1. YInSe3 (space group R3m), sheet, 1 layer: rVV10 (remark: doubtful) conduction band minimum below the vacuum level 4.76 eV
2. PtNi6 (space group R-3): r²SCAN+rVV10 electronic DOS in a window of about ±0.4 eV centered on the Fermi energy 1.153 states/eV per atom, spin polarization around the Fermi energy -75.04 %, maximum site-projected spin moment 0.824 μB
3. Cu7Si (space group Fm-3m), Ga substituting for Si, 1 in 4: r2SCAN electronic DOS in a window of about ±0.4 eV centered on the Fermi energy 0.270 states/eV per atom
4. UCuAs2 (space group P4/nmm), Ni dopant on a Cu site, 1 of 8 replaced: r2SCAN electronic DOS in a window of about ±0.4 eV centered on the Fermi energy 0.684 states/eV per atom, spin polarization around the Fermi energy 73.53 %, total spin magnetic moment of the cell 18.41 μB, maximum site-projected spin moment 2.243 μB
5. Ti6Al2O, (0001)-oriented slab, approximately 9 Å thick, indexed in the ordered unit cell, with Zr on the outermost Ti sites: PBEsol spin polarization around the Fermi energy 12.85 %
6. Hf2AlSi2 (space group Immm), neutral Si-site vacancy, 30-atom simulation cell: HSE06 electronic DOS in a window of about ±0.4 eV centered on the Fermi energy 0.286 states/eV per atom
7. (110) ZrNiCuAl surface (space group F-43m), 4.3 Å thick film: r2SCAN ionisation energy 4.02 eV
8. NiHfAs2 (space group Pnma): PBEsol θ_D from the mean sound velocity 326.8 K
9. SrPdP (space group I4_1md): r²SCAN+SOC electronic DOS in a window of about ±0.2 eV centered on the Fermi energy 0.426 states/eV per atom
10. RbCdZrF7 (space group Cmcm), K substituting for Rb, 1 in 4: HISS calculated width of the largest electronic gap close to E_F 8.641 eV, calculated ε(lowest unoccupied) − ε(highest occupied) 8.641 eV
11. (11-20) SrMgAu2Zn2 surface (space group P-3m1), 4.5 Å thick film: PBEsol specific surface energy 0.97 J m-2
12. Mg2Ni3As (space group P63/mmc): HSEsol electronic DOS in a window of about ±0.4 eV centered on the Fermi energy 0.363 states/eV per atom
13. ordered Hf0.6Zr0.4N (space group I4/mmm), O dopant on a N site (next to 1 Hf and 5 Zr), 1 of 25 replaced: MACE-MPA-0 (machine-learned potential) substitution energy -1.42 eV
14. IrSbP (space group P2_1/c): PBEsol θ_D from the mean sound velocity 395.9 K
15. strontium dialuminate (space group C2/c), Hf dopant on an Al site (site 2 of 2), 1 of 8 replaced: MACE-MPA-0 (machine-learned potential) substitution energy 0.44 eV
16. Sr3MnN3 (space group Cmcm), neutral N vacancy (site 2 of 2), 28-atom cell, from the pure elements: r²SCAN+rVV10 (remark: doubtful: it includes the strain energy of another functional's geometry) formation energy E_f 2.89 eV
17. benitoite-type BaSi4O9, W dopant on a Si site (4-fold site), 1 of 8 replaced: HSE06 a 6.489 Å, cell parameter along the c axis 9.536 Å, ⟨d⟩ from the doped site to its 4 NNs 1.923 Å, change in average atomic volume 3.687 %
18. Y7LuAsP3Te4 (space group Cm), near configuration: r2SCAN (remark: doubtful: the reference from which the result counts may be unsound) defect–defect interaction energy (negative if attractive) 0.002 eV
19. Cs2ZrBr5I (space group I4mm), Rb dopant on a Cs site, 1 of 8 replaced: HSE06 (remark: doubtful: it includes the strain energy of another functional's geometry) substitution energy 0.24 eV
20. Sr2TcO4, (001)-oriented slab, ≈13 Å thick, Sr → Ba substitution at the outermost Sr sites: PBEsol electronic DOS in a window of about ±0.2 eV centered on the Fermi energy 0.312 states/eV per atom
21. Lu2Sc2CS3 (space group Cmmm): PET-OMAD-S (machine-learned potential) polycrystalline transverse sound velocity 3.122 km s⁻¹, θ_D from the mean sound velocity 400.9 K
22. UPtGa (space group P-62m): HISS magnetic moment 0.73 μB per atom; vs lab value: saturation moment per atom = 0.4 μB (Fe2P type, polycrystal, 4.2 K, spontaneous moment)
23. (100) BaFe2Se4 surface (space group I4/m), 11.5 Å thick film: MVS (remark: doubtful) work function Φ 5.72 eV
24. Fr2Zn2Te3 (space group C2/m), (010) surface, 11.2 Å film: HSE06 (remark: doubtful: the cell's symmetry or starting geometry may have kept it from a lower structure) conduction band minimum below the vacuum level 2.28 eV